wurtzite AlN (P63mc), Tc on Al's site, charge -2, spin 2, about Cs symmetry, nucleus: N with 4 Al at 1.87 to 1.91 Å, 3.4 Å from the atom with the most spin, mean of 2 alike / PBEsol on HSE06 geometries / a_iso(¹⁴N) 2.94 MHz / nitrogen-14 anisotropic hyperfine parameter (A∥ − a)/2 0.37 MHz / CQ(¹⁴N) -0.08 MHz / spin density integrated over the atom's Voronoi cell 0.035 electrons